First-principles data

When rhombohedral Mg2AuN (R3m) is calculated with PET-OMAD-S (machine-learned potential), the minimum optical phonon frequency ω_min at the Γ point (imaginary modes negative) is 87.54 cm-1.